DFT results

gaseous C4F10, name: decafluorobutane by PBE0-D3(BJ)//ωB97X-D3(BJ) => ionization energy without geometry relaxation 12.59 eV, adiabatic IP 11.80 eV
gaseous AsH2, name: arsenic dihydride by CCSD(T)//ωB97X-D3(BJ) (remark: not checked against measurements) => ionization energy without geometry relaxation 9.34 eV, E(neutral) − E(anion) with both at the neutral equilibrium geometry 1.20 eV, EA_adiab 1.22 eV, vertical detachment energy (VDE) of the anion 1.20 eV
gaseous ZrF, name: zirconium monofluoride by CCSD(T)//ωB97X-D3(BJ) (remark: a ground state's spin is unsure) => ionization energy without geometry relaxation 6.92 eV
gaseous Zr(NEt2), name: (diethylamido)zirconium by ωB97M-V//ωB97X-D3(BJ) (remark: not checked against measurements; a ground state's spin is unsure) => ionization energy without geometry relaxation 5.74 eV, adiabatic ionization energy (rearranged cation) 5.56 eV, E(neutral) − E(anion) with both at the neutral equilibrium geometry 0.28 eV, EA_adiab 0.45 eV